MoP (molybdenum phosphide) in P-6m2, substitutional Mn on the Mo site
functional: RPBE on r2SCAN geometries
remark: not checked against measurements
solution energy (against bulk Mn and bulk Mo): 0.83 eV

tetragonal (P42/nmc) Hf0.75Zr0.25O2 doped with 6.25 at.% Si (cation basis), relaxed lattice parameters and positions (zero stress), one Hf23Zr7Si2O64 SQS, no configurational averaging
functional: r2SCAN
remark: not checked against measurements; the tetragonal cell is distorted, and is tetragonal only on average; the cell is held, and may deform if free
mean optical permittivity: 4.70

cubic yttrium oxide, substitutional Ti on the Y site, charge +2, spin 1/2, on the Y site with 6 O at a mean 2.28 Å, about C1 symmetry, nucleus: Ti with 5 O at 1.85 to 2.13 Å, part of the defect, 2.93 Å from the atom with the most spin
functional: HSE06
remark: transition-metal guests' couplings missed their lab check
isotropic ⁴⁷Ti hyperfine coupling a: 1.50 MHz
axial ⁴⁷Ti hyperfine coupling b (A∥ = a + 2b): 0.19 MHz

step SiI3OH* → SiI3* + OH* on the tetragonal polymorph of MoSi2, (110) facet, Mo/Si-terminated
functional: harmonic transition-state theory on rev-vdW-DF2
remark: this method missed its lab check on barriers
log10 of the forward rate constant in s⁻¹ (200 °C): -0.1
log10 of the forward rate constant in s⁻¹ (300 °C): 2.1
log10 of the forward rate constant in s⁻¹ (400 °C): 3.7
log10 of the backward rate constant in s⁻¹ (300 °C, per site at unit coverages): 2.6
log10 of the reaction probability per collision from the gas (300 °C): 0.0

Si3N4 on the polar faces of GaN, Si atom (bonded to 3 N at 1.73 to 1.80 Å; 1.7 Å from the defect's centre; 4.5 Å into the amorphous Si3N4 from the interface at the Ga face (0001) of GaN) at an N vacancy (charge 0; spin moment 1 μB; 3.4 Å into the amorphous Si3N4 from the interface at the Ga face (0001) of GaN) in a stack
functional: PBEsol ΔSCF on HSE06 geometries
remark: atoms' shifts narrowly missed their lab check; one small model of the interface; the frozen core made Si's shifts 12% too large in test molecules
initial-state part of the Si 2p shift (relative to the same atom without the defect): -0.09 eV
final-state (screening) part of the Si 2p shift (relative to the same atom without the defect): -0.71 eV

amorphous In-Zn oxide (In:Zn = 1:1), In atom (bonded to 4 O; to 5 O without the defect; 2.71 Å from the defect) at an O vacancy (charge +2; the missing O was bonded to 4 In; nearest metals In at 2.6 Å, In at 2.7 Å, In at 2.7 Å, In at 2.8 Å and Zn at 3.4 Å)
functional: r2SCAN
remark: such values missed their lab check, which had only other elements; a learned potential made the glass; includes a lasting rearrangement of the glass
quadrupole coupling C_Q of ¹¹⁵In: -185 MHz
field-gradient asymmetry η: 0.30

the reaction H2O* → OH* + H* on Ir(211) precovered with 1.6 hfac per nm², 1.82 nm² cell, hfac: hexafluoroacetylacetonate
functional: rev-vdW-DF2
remark: this method missed its lab check on clean surfaces' barriers; the clean surface's cell may differ in width
energy of the transition state less that on the clean surface, both relative to the gas: -0.05 eV

near-interfacial V_O in an amorphous La2O3/HfO2 bilayer, both layers amorphous, interface 1, depth 4.9 Å into a-La2O3, 4 lanthanum neighbors
functional: HSE06
remark: one site in one model; shallow levels aren't counted; the defect moves or rebonds away from this site; a lower structure may be missing
stable charge with the Fermi level at the VBM of amorphous La2O3: 2 e
stable charge with the Fermi level at the CBM of amorphous La2O3: -2 e